Calculated properties

formula & symmetry & system & theory & remark & energy of substitution [eV] \\
\hline
magnesium cadmium mercury sulfide (MgCd$_{3}$Hg$_{2}$S$_{6}$) & Cm, No. 8 & substitutional aluminum impurity at the mercury site ($\mathrm{Al_{Hg}}$) (site 1 of 2), substituted fraction x = 1/6 & r2SCAN+rVV10 & doubtful: it includes the strain energy of another functional's geometry & -1.61 \\
scandium germanide (Sc$_{5}$Ge$_{3}$) & P6$_{3}$/mcm, No. 193 & substitutional antimony impurity at the scandium site ($\mathrm{Sb_{Sc}}$) (8-fold site), substituted fraction x = 1/20 & PET-OMat-S (machine-learned potential) & - & 2.09 \\
In$_{6}$AsSb$_{5}$ & P4mm, No. 99 & substitutional cadmium impurity at the indium site ($\mathrm{Cd_{In}}$) (next to 2 In and 8 Sb), substituted fraction x = 1/12 & PET-MAD-S 1.6 (machine-learned potential) & - & 0.05 \\
dimagnesium silicide (Mg$_{2}$Si) & P-62m, No. 189 & substitutional aluminum impurity at the silicon site ($\mathrm{Al_{Si}}$) (site 2 of 2), substituted fraction x = 1/18 & HSE06 & - & 0.59 \\
β-trilithium tantalate & C2/c, No. 15 & substitutional rhenium impurity at the tantalum site ($\mathrm{Re_{Ta}}$), substituted fraction x = 1/4 & r2SCAN & - & 5.82 \\
AsTe$_{2}$ & C2/m, No. 12 & substitutional bromine impurity at the tellurium site ($\mathrm{Br_{Te}}$) (3-fold site), substituted fraction x = 1/24 & r2SCAN & doubtful: the cell's symmetry or starting geometry may have kept it from a lower structure & -0.90 \\
C2A (Ca$_{2}$Al$_{2}$O$_{5}$) & Fmmm, No. 69 & substitutional gallium impurity at the aluminum site ($\mathrm{Ga_{Al}}$) (4-fold site), substituted fraction x = 1/8 & optB88-vdW & doubtful: it includes the strain energy of another functional's geometry & 3.11 \\
C15 TaV$_{2}$ & - & substitutional scandium impurity at the vanadium site ($\mathrm{Sc_{V}}$), substituted fraction x = 1/16 & PBEsol & - & 2.06 \\
germanium(IV) sulfide (GeS$_{2}$) & Fdd2, No. 43 & substitutional titanium impurity at the germanium site ($\mathrm{Ti_{Ge}}$) (site 1 of 2), substituted fraction x = 1/12 & PBEsol & - & -2.07 \\
Ti-Ru-Ni-Al compound TiRuNiAl & F-43m, No. 216 & substitutional manganese impurity at the nickel site ($\mathrm{Mn_{Ni}}$), substituted fraction x = 1/8 & HSE06 & - & 0.81 \\
digallium pentatelluride (Ga$_{2}$Te$_{5}$) & I4/m, No. 87 & substitutional hafnium impurity at the gallium site ($\mathrm{Hf_{Ga}}$), substituted fraction x = 1/8 & HSE06 & doubtful: it includes the strain energy of another functional's geometry & 0.36 \\
lanthanum copper selenide (LaCuSe$_{2}$) & P2$_{1}$/c, No. 14 & substitutional antimony impurity at the selenium site ($\mathrm{Sb_{Se}}$) (3-fold site), substituted fraction x = 1/16 & HSE06 & doubtful: it includes the strain energy of another functional's geometry & 2.52 \\
Cu$_{3}$AsS$_{2}$Se$_{2}$ & Fmm2, No. 42 & substitutional phosphorus impurity at the arsenic site ($\mathrm{P_{As}}$), substituted fraction x = 1/4 & PBEsol & - & -0.24 \\
barium platinum antimonide (Ba$_{6}$PtSb$_{2}$) & P31m, No. 157 & substitutional lead impurity at the antimony site ($\mathrm{Pb_{Sb}}$), substituted fraction x = 1/6 & MACE-MPA-0 (machine-learned potential) & - & 1.11 \\
HfTaC2 & R-3m & Nb substituting for Ta, 1 in 7 & PET-OMAD-S (machine-learned potential) & - & 0.17 \\
K2TaRuO6 & Fm-3m & Nb substituting for Ta, 1 in 4 & r2SCAN & not the ground state; doubtful & 0.54 \\